PET-OMat-S (machine-learned potential) run on Ba2Nb2O7 (Cmc21), Zr substituting for Nb (6-fold site), 1 in 8 finished: substitution energy = -0.61 eV
HSE run on Fe5WSi4, thin film exposing the (110) face, about 8 Å thick (on the ordered crystal's own axes) finished: WF = 4.74 eV